At the HSEsol level, the IrSn₂ (3 1 1) surface (Fm3̄m) (9.6 Å slab) (remark: doubtful: it includes the strain energy of another functional's geometry) shows a surface formation energy of 1.45 J/m2.

According to GGA-PBEsol, the Na₂PtS₂ (0 1 0) surface (Immm) (9.9 Å slab) has a surface formation energy of 0.52 J/m2.

According to GGA-PBEsol, the K₂TlBr₃ (0 0 1) surface (Immm) (20.9 Å slab) has a surface formation energy of 0.23 J/m2.

According to GGA-PBEsol, the Y₂SiSe (101̄0) surface (R3̄m) (4.7 Å slab) has a surface formation energy of 1.23 J/m2.

According to r2SCAN+D4, the NiAs-type AlP (112̄0) surface (P6₃/mmc) (10.7 Å slab) (remark: doubtful: it includes the strain energy of another functional's geometry) has a surface formation energy of 1.14 J/m2.

According to HSE12, the La₂Rh₂In (1 0 0) surface (P4/mbm) (11.4 Å slab) (remark: doubtful: it includes the strain energy of another functional's geometry) has a surface formation energy of 1.00 J/m2.

At the GGA-PBEsol level, the MgLa₂P₂ (1 0 0) surface (P4/mbm) (11.5 Å slab) shows a surface formation energy of 1.56 J/m2.

At the GGA-PBEsol level, the Ta₂RuAl₃ (101̄0) surface (P6₃/mmc) (8.8 Å slab) shows a surface formation energy of 2.01 J/m2.